Computed values

adsorbed Ti(CH₃)Cl₃ on Al-terminated Al₃Ti(110) carrying 10.7 pre-adsorbed C per nm², surface cell area 1.4 nm²
functional: rev-vdW-DF2
remark: the surface itself rearranges; the layer rearranges into a lower form than its reference; an adsorbed state may be short-lived; it may split as it lands; may include a further rebuilding of the surface
d(Ti_ads–Al_surf), shortest: 2.76 angstrom
d(C_ads–Al_surf), shortest: 2.10 angstrom
d(Cl_ads–Al_surf), shortest: 2.30 angstrom
Ti–C bond distance in the adsorbate: 2.37 angstrom
max. C-H bond length (adsorbate): 1.11 angstrom
max. Ti-Cl bond length (adsorbate): 2.50 angstrom

tetragonal MoSi₂ (moly disilicide) in No. 139, substitutional vanadium impurity at the molybdenum site
functional: RPBE on r2SCAN geometries
remark: not checked against measurements; may not be converged with the cell's size
V impurity formation energy, referenced to bulk V and bulk Mo: 0.15 eV

orthorhombic YSi (yttrium monosilicide) in No. 63, vacancy-nitrogen pair (V_Y–Nᵢ), in a hole beside the vacant site
functional: RPBE + defect scattering theory
remark: not checked against measurements; probably only metastable against splitting into two defects
isotropic average of the dilute-limit defect resistivity per at.%: 79.4 μΩ cm per at.%

vacuum-separated Hf₀.₅Zr₀.₅O₂ (001) slab containing 6 cation planes and constructed from the non-centrosymmetric orthorhombic structure (space group Pca2_1), P ∥ c, Hf/Zr layer-ordered, 1×2 supercell, passivated by 2 OH⁻ on the +P face and 2 H⁺ on the −P face, 2 La_Hf + 1 V_O per 53 Å², dopants in the top cation layer of the +P face
functional: one-shot HSE06 on r2SCAN+rVV10 orbitals and geometries
remark: the same calculation in r2SCAN+rVV10 missed its lab check; includes a lasting rearrangement of the host; includes a rearrangement of a face with the dopants in the middle
segregation energy, E(La at site) − E(La at slab centre): -0.838 eV per La

Si (elemental silicon), copper-tin pair (Cuᵢ–Sn_Si), total magnetic moment 0 μB for q = +1 and 1 μB for q = 0
functional: r²SCAN
remark: depends on the cell's size; such values missed their lab check
Franck–Condon energy E_FC in final charge state +1, from the ground-state geometry of initial charge state 0: 0.01 eV
Huang-Rhys parameter for charge state +1, from the relaxed geometry of charge state 0: 0.25
accepting-mode phonon energy ħΩ for charge state +1, along the +1/0 configuration coordinate: 31 meV
Franck–Condon energy E_FC in final charge state 0, from the ground-state geometry of initial charge state +1: 0.01 eV
Huang-Rhys parameter for charge state 0, from the relaxed geometry of charge state +1: 0.25
accepting-mode phonon energy ħΩ for charge state 0, along the +1/0 configuration coordinate: 30 meV

glassy Ga₂O₃, O atom (bonded to 3 Ga; 2.91 Å from the defect) at an O vacancy holding one H (charge -1; as H on metal; the missing O was bonded to 3 Ga; nearest metals Ga at 1.9 Å, Ga at 1.9 Å, Ga at 2.0 Å, Ga at 2.6 Å and Ga at 3.2 Å)
functional: HSE06 on r2SCAN geometries
remark: such values missed their lab check; a learned potential made the glass; metals trap two of the electrons
¹⁷O quadrupole coupling constant (C_Q): 6.95 MHz

H2O adsorbed on Ru(10-15) precovered with 1.2 dmpd per nm², 1.69 nm² cell, dmpd: 2,4-dimethylpentadienyl
functional: r2SCAN+rVV10//rev-vdW-DF2
remark: the same calculation in rev-vdW-DF2 missed its lab check on clean surfaces; the clean surface's cell may differ in width
adsorption energy difference from the bare surface (positive if weaker): 0.03 eV

hydroxylated α-Al₂O₃(0001) (15.3 bridging OH/nm²), band of the skeletal bend at C bonded to three C and Ru (the lower in wavenumber of 2 such; one mode per cell) at the reacting site after the step Ru(dmbd)(CO)3 → Ru(dmbd)(CO)2* + CO (dmbd = 2,3-dimethylbutadiene), cell area 1.4 nm²
functional: PBEsol
remark: such values missed their lab check in r2SCAN+rVV10; the product may have lower forms
ν̃_harm: 440 cm^-1

S/Mo(211) with 12.4 S atoms nm⁻² adsorbed on the originally clean surface, 0.97 nm² surface cell
functional: r2SCAN+rVV10
remark: a rebuilt layer, which a real surface needn't reach; r2SCAN+rVV10's magnetism here may be an artefact
no. of broken back bonds (whole cell): 8

heavily doped InGaZnO₄ (R3m) in which 3.1×10²¹ tin atoms per cm³ replace 25% of the zinc atoms, Ga/Zn layer-ordered crystal, periodic neutral dopants on C_s sites, pristine r2SCAN cell, no SOC
functional: r²SCAN
remark: not checked against measurements; the host is distorted throughout the cell; another form is close in energy, and other methods may prefer it
shift caused by doping in the lowest of the levels split from the top of the valence band: -0.680 eV
spectral weight carried by the lowest component of the split valence band maximum: 9 %
energy of the second-lowest VBM-derived level in the doped crystal relative to the undoped VBM: -0.394 eV
spectral weight (SW) of the second lowest of the levels split from the top of the valence band: 29 %
doping-induced shift of the third-lowest level into which the valence band edge splits: -0.238 eV
percentage spectral weight of the third-lowest split VBM level: 24 %

alpha-cristobalite SiO₂ (101) surface carrying 4.9 × 10¹⁴ single silanols/cm², band of the symmetric C-H stretch of CH3 bonded to N (6 modes per cell) at the reacting site after the step O-H* + HfCp(NMe2)3 → O-Hf(NMe2)3* + CpH, cell area 1.6 nm²
functional: rev-vdW-DF2
remark: not checked against measurements; the product may have lower forms
integrated IR absorption intensity per cell, polarised along the surface normal: 110 km/mol

monoclinic WO₃ (tungstic oxide) in No. 14, substitutional manganese impurity at the tungsten site
functional: HSE06
minimum Mn–O interatomic distance in charge state +1: 1.77 angstrom
manganese displacement from the lattice site in the +1 charge state: 0.52 angstrom
minimum Mn–O interatomic distance in charge state -2: 1.76 angstrom
manganese displacement from the lattice site in the -2 charge state: 0.08 angstrom
minimum Mn–O interatomic distance in charge state -4: 1.87 angstrom
manganese displacement from the lattice site in the -4 charge state: 0.18 angstrom

one argon atom introduced into the amorphous TiN structure, in one cell, at the most stable site, with nearby atoms Ti 2.44, Ti 2.61, Ti 2.64, N 2.69 Å away
functional: r²SCAN
remark: a most stable site has a host atom moved to another place, and a lower one may have been missed; a learned potential made the glass
Ar net atomic charge (Bader partitioning): -0.14 e
est. partial vol. of Ar: 7.7 Å3
Δr_max over all host atoms (found for Ti): 5.62 angstrom

Ga vacancy near the SiO₂ interface on both polar faces of Al₀.₂₅Ga₀.₇₅N, d = 1.2 Å from interface 2 into Al₀.₂₅Ga₀.₇₅N, (0001̄) N-face of Al₀.₂₅Ga₀.₇₅N abutting SiO₂, NN: 4 N
functional: HSE06
remark: one site in one model; the defect moves or rebonds away from this site; not converged with the cell's size; an unsure charge correction; this method missed its lab check
thermodynamic charge-state transition energy (-2/-3) from the valence band top of Al₀.₂₅Ga₀.₇₅N: 2.27 eV
(-2/-3) charge transition level below the CBM of Al₀.₂₅Ga₀.₇₅N: 1.45 eV
trap energy E_T − E_V for the -2/-3 transition, with respect to the a-SiO₂ valence band: 3.16 eV
trap level (-2/-3) below E_C of a-SiO₂: 4.31 eV

reaction Al(CH3)3* → Al(CH3)2* + CH3* on Al/Ni-terminated NiAl(110) precovered with 3.0 (EtCp) per nm², surface cell area 1.64 nm²
functional: harmonic transition-state theory on optB88-vdW//rev-vdW-DF2
remark: the same calculation in rev-vdW-DF2 missed its lab check on clean surfaces' barriers; it may split as it lands; the saddle has no imaginary mode on a rigid slab; the layer rearranges into a higher form than its reference, and a lower one may exist
decadic logarithm of the forward rate coefficient in s⁻¹ at 200 °C: 3.9
decadic logarithm of the forward rate coefficient in s⁻¹ at 300 °C: 5.3
decadic logarithm of the forward rate coefficient in s⁻¹ at 400 °C: 6.3

InGaZnO₄ (amorphous, 6.9 surface OH per nm²), C atom (in C6H16N2Zr; bonded to 2 H, N and C; one of 2 alike) of the adsorbed product of the step O-H* + O-Zr(NEtMe)3* → (O)2Zr(NEtMe)2* + HNEtMe (earlier: Zr(NEtMe)4 binds at O-H and loses NEtMe as HNEtMe), adsorbed at an areal density of 0.86/nm²
functional: r2SCAN on r2SCAN+rVV10 geometries
remark: one small patch, and a learned potential made the glass; the surface is metastable, as it has a lower form; the product may have lower forms
Bader charge on C in the ground state: 0.53 e
atoms-in-molecules (AIM) charge on C with the core vacancy present and its charge counted: -0.69 e
gain in QTAIM electron population of the adsorbate due to the core hole (exaggerates the charge transfer): 0.14
peak-to-peak variation of the initial-state carbon 1s shift among like atoms: 0.07 eV

Y,H-codoped t-Hf₀.₅Zr₀.₅O₂ (P42/nmc) with 3.12% Y on the cation sublattice and 1.56% H on the anion sublattice, no applied stress, one SQS realization with cell contents Zr₁₆Hf₁₅YO₆₃H
functional: r2SCAN+rVV10
remark: this method missed its lab check
energy relative to the polar orthorhombic Pca2_1 phase: 48.6 meV per formula unit

H2 adsorbed on Ir(100)
functional: r2SCAN+rVV10//rev-vdW-DF2
remark: the same calculation in rev-vdW-DF2 missed its lab check; some starts fell apart, so it may be short-lived
adsorption energy ΔE_ads (exothermic negative): -0.07 eV

amorphous In-Ga mixed oxide with a molar In-to-Ga ratio of 2:1, In atom (bonded to 6 O; 2.15 Å from the defect) at an O vacancy (charge +2; the missing O was bonded to 4 In; nearest metals In at 2.1 Å, In at 2.2 Å, In at 2.4 Å, In at 2.7 Å and In at 3.2 Å)
functional: HSE06 on r2SCAN geometries
remark: such values missed their lab check, which had only other elements; a learned potential made the glass
¹¹⁵In C_Q: -298 MHz

a Ge dangling bond (backed by two Ge and one O) with added NH2 near the interface of GeO2 on Ge(001), 0.8 Å into the Ge from interface 1
functional: r²SCAN
remark: one site in one model; the passivant also bonds to other atoms; its depth differs with its charge; this method missed its lab check
length of the N-H bond, charge 0: 1.016 angstrom
ω_e of the N-H stretch, charge state 0: 3509 cm^-1
anharmonic N-H stretch wavenumber, charge state 0: 3366 cm^-1
harmonic N–deuterium stretch wavenumber, q = 0: 2564 cm^-1
N-D local vibrational mode (LVM) frequency with anharmonic correction, charge state 0: 2487 cm^-1

reaction SiH3CH3* → CH3* + SiH3* on Ni-terminated δ-Ni2Si(100) (axes b < a < c) precovered with 2.9 PF3 per nm², surface cell area 1.05 nm²
functional: RPBE//rev-vdW-DF2
remark: the barrier may be too high, as the path starts above the reactants' lowest state; the layer rearranges into a higher form than its reference, and a lower one may exist
energy of the activated complex relative to the reactant in the gas phase: 0.77 eV

GaAs (gallium(III) arsenide), sulfur-copper pair (S_As–Cu_Ga), charge -1, atom: As with 1 Cu at 2.37 Å and 3 Ga at 2.42 to 2.43 Å, 2.4 Å from the defect
functional: r²SCAN
ground-state Bader charge of As: -0.59 e
Δq_Bader(As) relative to the pristine bulk: 0.08 e

rutile-type TiO₂ with 2 substitutional Al on the Ti sublattice and 1 vacancy on the O sublattice per 8-formula-unit cell, lowest arrangement found, (110) film strained 50% of the way to the lattice of SnO2, space group P1, the ideal rutile cell's axes a ≤ b
functional: r2SCAN+rVV10
remark: not checked against measurements; the film keeps a shear from its dopants' order
lattice constant a: 4.533 angstrom
b-axis lattice constant: 4.541 angstrom
unit cell parameter c: 3.078 angstrom

O vacancy with added 2 H near the interface of amorphous Al2O3 on ZnO(11-20), 0.5 Å into the a-Al₂O₃ from interface 1
functional: HISS
remark: one site in one model; not checked against measurements
passivation energy gain relative to 2 free H atoms (positive = bound), for charge 0 both with and without the added atoms: 5.72 eV